Calculated properties

thermal CoSi2 ALD on Co/Si-terminated CoSi2(110) using the pulse sequence Co(iPr-dad)2/SiHCl3/H2 (doses: 10 Pa for 2 s then 100 Pa for 10 s then 100 Pa for 10 s, with 5 s purges, iPr-dad: 1,4-diisopropyl-1,4-diazabutadiene) was studied in a mean-field microkinetic model on rev-vdW-DF2 (worse than guessing on published processes) (remark: this model missed its lab check; the model has no sink for the precursor's carbon, so any that stays limits growth; some by-products' volatility is assumed; no growth of CoSi2, with solid Si3N4 favoured; that may be false, as this functional puts deposition too far uphill), where its net Co loading per cycle at T = 100 °C equals 0.00 atoms/nm², its net Si loading per cycle at T = 100 °C equals 0.00 atoms/nm², its net Co loading per cycle at T = 200 °C equals 0.00 atoms/nm², its net Si loading per cycle at T = 200 °C equals 0.00 atoms/nm², its net Co loading per cycle at T = 300 °C equals 0.00 atoms/nm² and its net Si loading per cycle at T = 300 °C equals 0.00 atoms/nm².
Within a mean-field microkinetic model on optB88-vdW//rev-vdW-DF2 (worse than guessing on published processes), thermal atomic layer deposition of Co on Co(0001) using Co(tmeda)Cl2 followed by B2H6 (doses: 10 Pa for 2 s then 100 Pa for 10 s, with 5 s purges, tmeda: tetramethylethylenediamine) (remark: this model missed its lab check; the model has no sink for the precursor's carbon, so any that stays limits growth; saturation is unsure, as dense layers rebuild the surface; self-limited growth, with solid B13C2 favoured; not yet steady) is found to have a net Co loading per cycle at T = 200 °C of 0.27 atoms/nm².